At the r²SCAN level, PbCu2GeS4 [I-42m] shows a mean Bader charge (Pb) of 1.12 e, a mean Bader charge (Cu) of 0.53 e, a mean Bader charge (Ge) of 1.38 e and a mean Bader charge (S) of -0.89 e. According to r2SCAN+U+rVV10, Rb2VCl4F2 [C2/m] has a mean Bader charge (Rb) of 0.88 e, a mean Bader charge (V) of 2.14 e, a mean Bader charge (Cl) of -0.65 e and a mean Bader charge (F) of -0.65 e.